Simulation summary

AgMgGaSe3 in Cm by r²SCAN+rVV10 -> incompressibility 56 GPa
orthorhombic NaCoF3 in No. 63 by r²SCAN+U -> main component V_zz of the EFG tensor at Na 0.39 ×10²¹ V/m², η of the EFG at Na 0.05, magnitude of the Na quadrupole coupling constant 0.974 MHz, maximum sodium nuclear quadrupole resonance (NQR) frequency 0.487 MHz, main component V_zz of the EFG tensor at Co 9.33 ×10²¹ V/m², η of the EFG at Co 0.70
orthorhombic MgBe2H6 in No. 72 by r²SCAN shifted to the HSE06 gap -> n_a(589 nm) 1.74, refractive index n_b at 589 nm 1.70, index of refraction for c-polarized light (589 nm) 1.70
monoclinic CaCuGe2O6 in No. 15 by DFT (r2SCAN) -> net spin moment 0.10 μB per atom
312 MAX phase Ti3GeC2 by DFT (r2SCAN) -> main component V_zz of the EFG tensor at Ge -21.4 ×10²¹ V/m², η of the EFG at Ge 0.00, magnitude of the Ge quadrupole coupling constant 101 MHz, maximum germanium nuclear quadrupole resonance (NQR) frequency 16.9 MHz, main component V_zz of the EFG tensor at C 0.34 ×10²¹ V/m², η of the EFG at C 0.00
ThCr2Si2-type PrCo2Si2 by DFT (r2SCAN) (remark: 4f moments left out) -> log-log slope of magnetic moment versus volume 3.79, K 122 GPa
tetragonal Ta2OsB2 in No. 128 by DFT (r2SCAN) -> calculated energy gap 0.00 eV
orthorhombic SrTcO3 in No. 74 by DFT (r2SCAN) -> distance to the convex hull 0.0 meV per atom, cohesive energy of the solid 5.74 eV per atom, volumetric mass density 6.27 g/cm³
C2H5N4Cl in P21 by r²SCAN+rVV10 -> shear modulus μ 6.6 GPa, elastic modulus 17.4 GPa, ν 0.31, volumetric mass density 1.55 g/cm³, K 14.6 GPa, universal anisotropy index A^U 1.6
orthorhombic CaMg4Cu in No. 51 by DFT (r2SCAN) -> number of electrons in occupied 3d states per Cu atom 9.9, centroid of the occupied Cu 3d PDOS (E_F = 0) -3.23 eV
cubic TiCoRuZn in No. 216 by DFT (r2SCAN) -> reflectance trough wavelength 490 nm, R at the reflectance dip 50 %
ScZnGa in P63mc by DFT (r2SCAN) -> ω_p 2.45 eV, root-mean-square Fermi velocity 5.23 ×10⁵ m/s, figure of merit ρ_0λ 44.1 ×10⁻¹⁶ Ω m², lowest free-carrier plasma energy 1.63 eV, largest principal value of ω_p 2.77 eV, ρ × λ (best axis) 35.0 ×10⁻¹⁶ Ω m²
hexagonal TiCrB4 in No. 191 by DFT (r2SCAN) -> volume 8.2 Å³/atom
monoclinic MnFe2Br8 in No. 12 by r²SCAN+U+rVV10 -> net spin moment 0.00 μB per atom
monoclinic Y3Ag4Ga2 in No. 12 by DFT (r2SCAN) -> abs. cross section per particle volume (small sphere in water, 400–700 nm) 30 μm²/μm³, abs. cross section per particle volume (small sphere in water, 700–1350 nm) 5.3 μm²/μm³
Ba3GdInS6 in R-3c by hybrid DFT (HSE06) -> calculated energy gap 3.41 eV